Q: What does RPBE//rev-vdW-DF2 give for AlI3 adsorbed on Al/Ni-terminated NiAl(110) precovered with 3.7 (Cp) per nm² (1.64 nm² cell) (remark: the same calculation in rev-vdW-DF2 missed its lab check on clean surfaces; an adsorbed state may be short-lived; it may split as it lands)?
A: The binding energy to the surface (negative if bound) is -0.34 eV.

Task: estimate the r2SCAN+rVV10//rev-vdW-DF2 result for BF3 adsorbed on Ir(100) (remark: the same calculation in rev-vdW-DF2 missed its lab check).
Answer: binding energy to the surface (negative if bound) -0.31 eV and E$_{form}$ (ref. HF(g), BH$_3$(g), H$_2$(g)) -4.60 eV

Task: estimate the optB88-vdW//rev-vdW-DF2 result for Ru(C6H6)(tmm) adsorbed on Ru(0001) precovered with 3.1 tmm per nm² (1.59 nm² cell, tmm: trimethylenemethane) (remark: the same calculation in rev-vdW-DF2 missed its lab check on clean surfaces).
Answer: binding energy to the surface (negative if bound) -0.72 eV

Q: What does rev-vdW-DF2 give for N$_2$H$_4$ on Mo(110) with 6.2 preadsorbed I atoms per nm² (surface cell area 1.12 nm²) (remark: this method missed its lab check on clean surfaces)?
A: The binding energy to the surface (negative if bound) is -1.13 eV and the adsorption energy difference from the bare surface (positive if weaker) is 0.61 eV.

Q: What does rev-vdW-DF2 give for TaI$_5$* on Al-terminated Al$_3$Ta(110) precovered by CH$_3$CH(CH$_2$)CH$_3$* at 3.6 nm⁻² (surface cell area 1.4 nm²) (remark: this method missed its lab check on clean surfaces; the layer rearranges into a higher form than its reference, and a lower one may exist)?
A: The binding energy to the surface (negative if bound) is -0.57 eV.

Task: estimate the ωB97M-V//r2SCAN+rVV10 result for Ru(EtCp)2 adsorbed on bare GaAs(110) (0.74 intact molecules per nm²) (remark: the same calculation in r2SCAN+rVV10 missed its lab check).
Answer: ΔE$_{ads}$ (negative means binding) -1.01 eV

Q: What does ωB97M-V//r2SCAN+rVV10 give for MeOH adsorbed on chlorinated α-Al2O3(0001), with 5.1 terminal Cl and 5.1 bridging OH per nm² (coverage 0.73 per nm², intact) (remark: not checked against measurements)?
A: The ΔE$_{ads}$ (negative means binding) is -1.00 eV.

Q: What does RPBE//rev-vdW-DF2 give for SiHCl3 adsorbed on Si-terminated PtSi(011) (axes b < a < c) precovered with 3.8 CH3 per nm² (surface cell area 1.58 nm²) (remark: the same calculation in rev-vdW-DF2 missed its lab check on clean surfaces)?
A: The binding energy to the surface (negative if bound) is 0.25 eV and the adsorption energy difference from the bare surface (positive if weaker) is 0.02 eV.

Q: What does rev-vdW-DF2//r2SCAN+rVV10 give for NO on Si$_{0.5}$Ge$_{0.5}$(100) whose Si–Ge dimers carry OH on Si and H on Ge, alternating sides along the row (0.82 intact molecules per nm²) (remark: not checked against measurements; one random arrangement of the alloy; at best metastable, as a reacted form is lower in r2SCAN+rVV10)?
A: The ΔE$_{ads}$ (negative means binding) is -0.27 eV.

Task: estimate the r2SCAN+rVV10//rev-vdW-DF2 result for adsorbed Al(CH$_3$)ClI on the Al/Cu-terminated (001) facet of the η2 phase of CuAl (lattice parameters a > c > b) (remark: the same calculation in rev-vdW-DF2 missed its lab check).
Answer: binding energy to the surface (negative if bound) -2.31 eV and formation energy referenced to solid Al and gas-phase CH$_4$, HCl, HI and H$_2$ -3.73 eV

Q: What does optB88-vdW//rev-vdW-DF2 give for Ru(dmbd)(CO)3 adsorbed on Al-terminated RuAl(100) precovered with 1.9 CH3CH(CH2)CH3 per nm² (1.61 nm² cell, dmbd: 2,3-dimethylbutadiene) (remark: the same calculation in rev-vdW-DF2 missed its lab check on clean surfaces)?
A: The binding energy to the surface (negative if bound) is -1.73 eV and the adsorption energy difference from the bare surface (positive if weaker) is -0.29 eV.

Q: What does HSE06-D3//r2SCAN+rVV10 give for Ti(OiPr)4 adsorbed on chlorinated rutile TiO2(110), with 2.6 terminal Cl and 2.6 bridging Cl per nm² (0.44 intact molecules per nm²) (remark: not checked against measurements; partly dissociated, with a bond stretched by over 18%; depends on the slab's thickness; a bond of the surface opens)?
A: The ΔE$_{ads}$ (negative means binding) is -1.88 eV.